DFT results

An O atom (bonded to 3 In and 1 Zn; 3.57 Å from the defect) at an O vacancy (charge +2; the missing O was bonded to 2 In and 1 Zn; nearest metals Zn at 2.3 Å, In at 2.3 Å, In at 2.5 Å, Zn at 3.0 Å and Zn at 3.1 Å) in amorphous In-Zn-O with In:Zn = 5:1 was studied in DFT (r2SCAN) (remark: such values missed their lab check; a learned potential made the glass; the sign means little, as η is near 1), where its ¹⁷O quadrupole coupling constant (C_Q) equals 3.09 MHz and its quadrupolar asymmetry parameter ηQ equals 0.96. An O atom (bonded to 4 Zn; 3.24 Å from the defect) at interstitial H (charge -1; as a hydroxyl; nearest metals Zn at 2.4 Å, Zn at 2.5 Å, Zn at 2.7 Å, Zn at 2.8 Å and Zn at 2.8 Å) in amorphous In-Zn-O with In:Zn = 1:5 was studied in HSE06 on r2SCAN geometries (remark: such values missed their lab check; a learned potential made the glass; it may ionize in a larger cell; metals trap two of the electrons, and in HSE06 such forms are almost never as stable as charge +1), where its ¹⁷O quadrupole coupling constant (C_Q) equals 4.36 MHz. Within r2SCAN with semicore states, an O atom (bonded to 2 Ga and 1 Zn at 1.83 to 1.96 Å) in a-In–Ga–Zn–O with cation ratio In:Ga:Zn = 1:4:1 (quenched structure 4, no defects) (remark: such values missed their lab check; a learned potential made the glass) is found to have a ¹⁷O quadrupole coupling constant (C_Q) of 4.23 MHz. An O atom (bonded to 1 In, 2 Ga and 1 Zn; 2.41 Å from the defect) at an O vacancy holding two H (charge 0; as two H on metals; the missing O was bonded to 2 In, 1 Ga and 1 Zn; nearest metals Zn at 2.1 Å, In at 2.2 Å, Ga at 2.3 Å, In at 2.4 Å and In at 3.3 Å) in amorphous In-Ga-Zn oxide (In:Ga:Zn = 1:2:1) was studied in DFT (r2SCAN) (remark: such values missed their lab check; a learned potential made the glass; the sign means little, as η is near 1), where its ¹⁷O quadrupole coupling constant (C_Q) equals -2.91 MHz and its quadrupolar asymmetry parameter ηQ equals 1.